{"formula": "a-InGaZnO4 (low density, 5.53 g/cc)", "case": "O atom (bonded to 1 In, 1 Ga and 1 Zn; 3.42 Å from the defect) at interstitial H (charge +1; as a hydroxyl; nearest metals Zn at 2.5 Å, In at 2.6 Å, In at 2.6 Å, In at 2.7 Å and Ga at 2.9 Å)", "xc": "r2SCAN meta-GGA", "remark": "not checked against measurements; a learned potential made the glass; without the cell's charged background, about 0.2 eV higher per unit of positive charge; with the core hole its sign may differ", "initial-state O 1s core-level shift (CLS) from the mean O binding energy in the defect-free film [eV]": -0.18, "ΔE_B(O 1s, initial state) with respect to the same site in the defect-free cell [eV]": 0.12}